Ta [Im-3m, No. 229], He bound to a monovacancy, He in 14-fold Ta coordination / PBEsol on rescaled r2SCAN geometries (remark: not checked against measurements) / binding energy of interstitial He to the vacancy (positive if they attract, without zero-point energy) 1.63 eV / binding energy of interstitial He to the vacancy (positive if they attract, with zero-point energy from r2SCAN) 1.68 eV
Ni3Si [Pm-3m, No. 221], helium trapped by the nickel vacancy, He coordinated by 8 Ni and 4 Si / PBEsol on rescaled r2SCAN geometries (remark: not checked against measurements) / binding energy of interstitial He to the vacancy (positive if they attract, without zero-point energy) 2.96 eV / binding energy of interstitial He to the vacancy (positive if they attract, with zero-point energy from r2SCAN) 2.96 eV
Ti5Si3 [P63/mcm, No. 193], helium trapped by the silicon vacancy, He in 2-fold Ti coordination / PBEsol on rescaled r2SCAN geometries (remark: not checked against measurements) / binding energy of interstitial He to the vacancy (positive if they attract, without zero-point energy) 0.90 eV / binding energy of interstitial He to the vacancy (positive if they attract, with zero-point energy from r2SCAN) 0.90 eV
WN [Pm-3m, No. 221], helium trapped by the nitrogen vacancy, He in 5-fold N coordination / r2SCAN meta-GGA (remark: not checked against measurements; a site further from the vacancy may bind it more) / binding energy of interstitial He to the vacancy (positive if they attract, without zero-point energy) 0.05 eV / binding energy of interstitial He to the vacancy (positive if they attract, with zero-point energy) 0.06 eV